DFT-PBE run on KPb2PCl2 in P-6m2, No. 187, at 8 GPa finished: lowest optical phonon at the zone centre (negative if imaginary) = 55.45 cm⁻¹
DFT (LDA) run on lead tantalum tin oxide Pb2TaSnO6 in Fm-3m, No. 225 finished: density of states at the Fermi level = 0.323 states/eV per atom